First-principles data

| crystal | system | theory | remark | peak total electron-impact ionization cross section [Å²] | electron energy at the peak of the ionization cross section [eV] |
|---|---|---|---|---|---|
| gaseous SbH2Me | name: dihydrido(methyl)antimony | binary-encounter-Bethe (BEB) theory on Hartree-Fock orbitals with an ωB97M-V threshold | not checked against measurements | 8.57 | 60 |
| gaseous GeCl2(NH2) | name: amidodichlorogermanium | binary-encounter-Bethe (BEB) theory on Hartree-Fock orbitals with an ωB97M-V threshold | not checked against measurements | 11.6 | 70 |